Simulation summary

| Crystal | Symmetry | Case | Theory | Result |
|---|---|---|---|---|
| CsGa5Sb6 | P42/nnm | (001) surface | r²SCAN+rVV10 | IP 1.7 eV |
| Heusler Ru2TiSn | - | - | r²SCAN+rVV10 | bulk modulus B0 232 GPa |
| hexagonal RaThHg2Pb2 | P-6m2 | - | DFT (r2SCAN) | volume per atom 33 A^3/atom |
| rhombohedral LuCu2Zn2P3 | R-3m | - | DFT (r2SCAN) | bulk modulus B0 91 GPa |